## Li3Ni4TiO8 [No. 12]
r²SCAN results
density ρ: 5.12 g/cm3
signed distance to the hull of all other phases (positive above): 23 meV per atom
cohesive energy (E_coh): 5.05 eV per atom
DOS at EF: 0.22 per eV per atom

## BaNpO3 [No. 62]
r²SCAN results
density ρ: 8.23 g/cm3
signed distance to the hull of all other phases (positive above): -89 meV per atom
cohesive energy (E_coh): 6.42 eV per atom

## CaMnO2 [R-3m]
r2SCAN+U results
density ρ: 4.30 g/cm3
signed distance to the hull of all other phases (positive above): 22 meV per atom

## LaPt2O4 [I41/a]
PBE results
density ρ: 10.45 g/cm3
signed distance to the hull of all other phases (positive above): -25 meV per atom
cohesive energy (E_coh): 5.56 eV per atom
DOS at EF: 0.61 per eV per atom

## Ga2TeSe2 [I41md]
PBE results
density ρ: 4.63 g/cm3
signed distance to the hull of all other phases (positive above): -17 meV per atom
cohesive energy (E_coh): 3.10 eV per atom

## Ce3Si5 [No. 189]
r²SCAN results
density ρ: 5.27 g/cm3
signed distance to the hull of all other phases (positive above): 7 meV per atom
cohesive energy (E_coh): 5.11 eV per atom
DOS at EF: 0.42 per eV per atom

## ZrTi5Al3 [No. 187]
PBEsol results
density ρ: 4.53 g/cm3
DOS at EF: 1.09 per eV per atom

## Cs2SbBrCl4 [No. 107]
r2SCAN+rVV10 results
density ρ: 3.61 g/cm3
signed distance to the hull of all other phases (positive above): 24 meV per atom
cohesive energy (E_coh): 3.06 eV per atom

## barium holmium tantalate [No. 87]
r²SCAN results
density ρ: 7.94 g/cm3
signed distance to the hull of all other phases (positive above): -89 meV per atom

## Be3B14 [No. 160]
r²SCAN results
density ρ: 2.46 g/cm3
signed distance to the hull of all other phases (positive above): 89 meV per atom
cohesive energy (E_coh): 5.77 eV per atom
DOS at EF: 0.14 per eV per atom

## LuTa3B8 [No. 191]
r²SCAN results
density ρ: 11.72 g/cm3
cohesive energy (E_coh): 7.26 eV per atom
DOS at EF: 0.20 per eV per atom

## KFe3O6·2H2O [P1]
r²SCAN results
density ρ: 3.56 g/cm3
signed distance to the hull of all other phases (positive above): 41 meV per atom
cohesive energy (E_coh): 4.28 eV per atom

## Zr2Mn4BeN2 [No. 107]
r2SCAN+rVV10 results
density ρ: 6.33 g/cm3
signed distance to the hull of all other phases (positive above): 87 meV per atom
cohesive energy (E_coh): 5.22 eV per atom
DOS at EF: 0.49 per eV per atom

## SrHgSn [No. 156]
r²SCAN results
density ρ: 7.32 g/cm3
cohesive energy (E_coh): 2.45 eV per atom
DOS at EF: 0.261 per eV per atom

## KCo2F6 [No. 216]
r2SCAN+U results
density ρ: 3.67 g/cm3
signed distance to the hull of all other phases (positive above): 29 meV per atom

## Mg2NiRu3Sb2 [No. 115]
r²SCAN results
density ρ: 9.01 g/cm3
signed distance to the hull of all other phases (positive above): 93 meV per atom
cohesive energy (E_coh): 4.21 eV per atom
DOS at EF: 0.31 per eV per atom

## Sr2GdPd4As4 [No. 47]
r²SCAN results
density ρ: 7.63 g/cm3
signed distance to the hull of all other phases (positive above): 32 meV per atom
cohesive energy (E_coh): 4.23 eV per atom
DOS at EF: 0.26 per eV per atom

## cobaltkieserite (CoSO4·H2O)
PBE results
density ρ: 3.11 g/cm3
signed distance to the hull of all other phases (positive above): -13 meV per atom
cohesive energy (E_coh): 4.25 eV per atom
lab value: density = 3.075 g/cm³

## Li2NiTiO4 [No. 74]
r²SCAN results
density ρ: 4.37 g/cm3
signed distance to the hull of all other phases (positive above): 41 meV per atom
cohesive energy (E_coh): 5.39 eV per atom

## NiMn2Se4 [No. 12]
r2SCAN+rVV10 results
density ρ: 6.15 g/cm3
cohesive energy (E_coh): 3.89 eV per atom
DOS at EF: 0.314 per eV per atom

## TaSiSe [No. 129]
r²SCAN results
density ρ: 8.37 g/cm3
signed distance to the hull of all other phases (positive above): 66 meV per atom
cohesive energy (E_coh): 5.68 eV per atom
DOS at EF: 0.35 per eV per atom

## LiNbO3-type manganese metastannate
r2SCAN+U results
density ρ: 6.23 g/cm3
signed distance to the hull of all other phases (positive above): 14 meV per atom

## PmAu2Bi [No. 225]
r²SCAN results
density ρ: 13.10 g/cm3
signed distance to the hull of all other phases (positive above): 79 meV per atom
DOS at EF: 0.36 per eV per atom

## Eu2OI2 [No. 164]
r2SCAN+rVV10 results
density ρ: 6.62 g/cm3
signed distance to the hull of all other phases (positive above): 245 meV per atom
cohesive energy (E_coh): 4.25 eV per atom
DOS at EF: 0.23 per eV per atom

## Li2FeN [P6/mmm]
r²SCAN results
density ρ: 3.15 g/cm3
signed distance to the hull of all other phases (positive above): 58 meV per atom
cohesive energy (E_coh): 3.52 eV per atom
DOS at EF: 0.08 per eV per atom

## MnPd2F7 [No. 4]
r2SCAN+U results
density ρ: 5.07 g/cm3

## Cs2CuBeF6 [P-1]
r²SCAN results
density ρ: 4.27 g/cm3
signed distance to the hull of all other phases (positive above): 13 meV per atom
cohesive energy (E_coh): 4.29 eV per atom

## KLuHf2O6 [P-3m1]
PBE results
density ρ: 8.38 g/cm3
signed distance to the hull of all other phases (positive above): 120 meV per atom
cohesive energy (E_coh): 6.75 eV per atom

## La3V4O12 [No. 204]
PBE results
density ρ: 5.91 g/cm3
cohesive energy (E_coh): 6.62 eV per atom
DOS at EF: 0.34 per eV per atom

## Hf3InN [No. 63]
r²SCAN results
density ρ: 12.49 g/cm3
signed distance to the hull of all other phases (positive above): -33 meV per atom
DOS at EF: 0.41 per eV per atom

## YNi4Si [No. 65]
r²SCAN results
density ρ: 7.32 g/cm3
signed distance to the hull of all other phases (positive above): -62 meV per atom
cohesive energy (E_coh): 5.15 eV per atom
DOS at EF: 0.59 per eV per atom

## Na5AuSb2 [No. 166]
r²SCAN results
density ρ: 4.22 g/cm3
signed distance to the hull of all other phases (positive above): 8 meV per atom
cohesive energy (E_coh): 2.29 eV per atom